Crystal; Symmetry; System; Functional; Remark; Result
WC; P6̄m2, No. 187; cobalt diffusing by the vacancy mechanism, on C's site, paired with a vacancy of C; r²SCAN; -; "Bader atomic charge of cobalt in the transition-state configuration -0.63 e; local magnetic moment on Co in the transition state 0.0 μB; relaxation volume at the saddle point 8.9 Å^3; nearest cobalt-tungsten distance at the transition state 2.24 Å; nearest cobalt-carbon distance at the transition state 2.87 Å"
Nb; Im3̄m, No. 229; diffusion of interstitial cobalt; r²SCAN; -; "Bader charge of Co in the lowest-energy configuration -1.23 e; magnetic moment of the cobalt atom in the minimum-energy configuration 0.0 μB; relaxation volume in the lowest-energy state 16.7 Å^3; shortest Co-Nb distance in the lowest-energy state 2.19 Å"
VN; P6̄m2, No. 187; cobalt substitutional on vanadium (Co_V); r²SCAN; -; "q_Bader(Co) 0.82 e; local magnetic moment on Co 1.83 μB; defect relaxation volume -0.2 Å^3; d_min(Co-N) 2.11 Å; d_min(Co-V) 2.60 Å"
Ir; Fm3̄m, No. 225; cobalt diffusing by the vacancy mechanism, on Ir's site, paired with a vacancy of Ir; r²SCAN; -; "Bader charge of Co in the lowest-energy configuration 0.57 e; magnetic moment of the cobalt atom in the minimum-energy configuration 1.96 μB; relaxation volume in the lowest-energy state -7.6 Å^3; shortest Co-Ir distance in the lowest-energy state 2.69 Å"
Ru; P63/mmc; Co on Ru's site at the I1 stacking fault on (0001); r²SCAN; -; "Bader charge on Co at the site closest to the fault plane 0.21 e; nearest-neighbour distance of Co at the site closest to the fault plane 2.648 Å; QTAIM charge of Co at a site remote from the fault 0.19 e; nearest-neighbor distance of Co far from the fault 2.62 Å; defect relaxation volume away from the fault, in the bulk-like region -2.3 Å^3"
clean Co(0001); -; "surface Co atom (bonded to 9 Co, and to Cl of the adsorbate; 0.1 Å above the adsorbate-free surface's top heavy atom; one of 6 alike) beside intact adsorbed MoCl5, coverage 1.19 per nm²"; r²SCAN on r²SCAN+rVV10 geometries; at best metastable, as a reacted form is lower; "ground-state Bader charge of Co 0.10 e; QTAIM charge of Co in the presence of the core hole, including the hole's charge -0.01 e; site-resolved Co spin moment in the electronic ground state 1.88 μB; Co local magnetic moment (spin part, with core hole) 0.52 μB; max–min spread in initial-state Co 2p3/2 chemical shifts among like atoms 0.07 eV"
lone cobalt atom on a free-standing one-layer 1T-TiS₂ membrane with one missing S atom in the top face; -; where it lands from above; r²SCAN+rVV10; -; "QTAIM charge of Co 0.21 e; Hirshfeld atomic spin moment, Co 1.03 μB; total spin moment of the cell 0.99 μB; shortest Co–S interatomic distance 2.12 Å; shortest Co–Ti interatomic distance 2.40 Å"
single Co atom on freestanding 1H-phase MoSe₂ monolayer with both Se atoms removed from each of two neighbouring columns; -; where it lands; r²SCAN+rVV10; -; "QTAIM charge of Co 0.19 e; shortest Co–Se interatomic distance 2.41 Å; shortest Co–Mo interatomic distance 2.44 Å"
interstitial Co in a-SiCN:H with 39 at.% H; -; charge 0, mean over cells; r²SCAN; the glass is a bond-switching model; "Bader net charge q_B of Co at the initial site of the migration path 0.45 e; total magnetic moment in the initial state of migration 1.5 μB; distance from Co to its nearest atom at the start of migration 1.70 Å; distortion energy of the amorphous matrix in the initial state of migration 3.43 eV"
NiAl; Pm3̄m, No. 221; Co on Al's site at the antiphase boundary on (110), with a shift of 1/2[1-11], after sliding sideways from the ideal structure; r²SCAN; -; "Bader charge on Co at the site closest to the fault plane -0.16 e; nearest-neighbour distance of Co at the site closest to the fault plane 2.465 Å; QTAIM charge of Co at a site remote from the fault 0.14 e; nearest-neighbor distance of Co far from the fault 2.481 Å; defect relaxation volume away from the fault, in the bulk-like region -1.1 Å^3"
clean Si-Co-Si trilayer-terminated CoSi₂(111); -; "surface Co atom (bonded to 7 Si, and to Cl of the adsorbate; 0.5 Å below the adsorbate-free surface's top heavy atom) beside reacted SiH3Cl (split into SiH3 (on Co and Si) and Cl (on Co and Si)), coverage 0.91 per nm²"; r²SCAN on r²SCAN+rVV10 geometries; other products may be lower; "ground-state Bader charge of Co -0.78 e; QTAIM charge of Co in the presence of the core hole, including the hole's charge -0.54 e"
TiAlN₂; I4₁/amd, No. 141; diffusion of interstitial cobalt, an ordered alloy; r²SCAN; -; "Bader charge of Co in the lowest-energy configuration -0.46 e; magnetic moment of the cobalt atom in the minimum-energy configuration 0.0 μB; relaxation volume in the lowest-energy state 17.5 Å^3; shortest Co-N distance in the lowest-energy state 1.83 Å; shortest Co-Al distance in the lowest-energy state 2.07 Å; shortest Co-Ti distance in the lowest-energy state 2.25 Å"